PBEsol gives Ti substituting for Ta in K2TaRuO6 (Fm-3m, cubic) (on 1 of 4 sublattice sites) (remark: not the ground state; doubtful) a substitution energy of 1.1 eV.

PBEsol gives the (010) surface plane of ZnCdMg<sub>2</sub>O<sub>4</sub> (Cm, no. 8) (film thickness 6.7 Å) a surface energy of 1.1 J/m2.